Crystal  Symmetry  Functional  Result
K2TlCuCl4  Cmcm  r²SCAN+rVV10  mean Bader basin volume (K) 20.1 Å³; mean Bader basin volume (Tl) 33.1 Å³; mean Bader basin volume (Cu) 15.2 Å³; mean Bader basin volume (Cl) 33.2 Å³
CdPb₂CaTe₄  P2/m, no. 10  DFT-HSE06  calculated band gap 0.18 eV
Ga₂CaTe₄  I422, no. 97  r²SCAN+rVV10  field gradient Vzz (Ca) 0.46 ×10²¹ V/m²; field gradient's asymmetry (Ca) 0.00; quadrupole coupling size (Ca) 0.459 MHz; highest NQR line (Ca) 0.098 MHz; field gradient Vzz (Ga) 1.04 ×10²¹ V/m²; field gradient's asymmetry (Ga) 0.30
Y2Au3Al6  P-62m  DFT-r2SCAN  colour CIELAB (L*) 75; colour CIELAB (a*) -4; colour CIELAB (b*) -3; colour CIELAB (C*) 4
URb₂Sb₂Se₆  C2/m, no. 12  r²SCAN+rVV10  energy above hull 14 meV/atom; cohesive energy 3.68 eV/atom; density 5.15 g/cm³; formation energy with spin-orbit coupling -0.992 eV/atom
Tc₂KO₂F₉  P2/c, no. 13  r²SCAN+rVV10 shifted to the HSE06 gap  refractive index at long wavelengths 1.76; electronic permittivity 3.08; refractive index at 589 nm 1.79; birefringence at long wavelengths 0.131; birefringence at 589 nm 0.140; Abbe number 28
AgLaGeTe₃  P2₁/m, no. 11  DFT-HSE06  calculated band gap 1.37 eV
Zn₁₅Ni₂Sr₂  R3̄m, no. 166  DFT-r2SCAN  electrons per atom (filled shells, Ni 3d) 9.1; band centre from the Fermi level (filled shells, Ni 3d) -1.44 eV; electrons per atom (filled shells, Zn 3d) 10; band centre from the Fermi level (filled shells, Zn 3d) -7.66 eV
La₈GeP₃Te₄  R3̄m, no. 166  r²SCAN+rVV10  mean Bader charge (La) 1.60 e; mean Bader charge (Ge) -1.90 e; mean Bader charge (P) -1.85 e; mean Bader charge (Te) -1.33 e
CoI₂·2H₂O  P1̄, no. 2  DFT-HSE06  sizes of the largest moments within atomic spheres (Co) 2.55 μB
AgRhSc₆  I4/mmm, no. 139  DFT-r2SCAN  largest spin moment within a sphere 0.71 μB
C6H3FeN2O5  C2/c  r²SCAN+rVV10  volume 10.0 Å³ per atom
Cr5Pt3  Cmmm  DFT-r2SCAN  absorption of a small sphere in water (400 to 700 nm) 10 μm²/μm³; absorption of a small sphere in water (700 to 1350 nm) 4.6 μm²/μm³
Pt₃Y₂P  Fmmm, no. 69  DFT-r2SCAN  field gradient Vzz (P) -2.05 ×10²¹ V/m²; field gradient's asymmetry (P) 0.12
CdH₂F₄  Fddd, no. 70  r²SCAN shifted to the HSE06 gap  refractive index at 589 nm (along a) 1.50; refractive index at 589 nm (along b) 1.48; refractive index at 589 nm (along c) 1.44
C₄H₁₀CuN₂O₄  C2/m, no. 12  r²SCAN+rVV10  elastic constant (C11) 66.0 GPa; elastic constant (C12) 9.6 GPa; elastic constant (C13) 26.8 GPa; elastic constant (C22) 51.9 GPa; elastic constant (C23) 13.5 GPa; elastic constant (C33) 73.9 GPa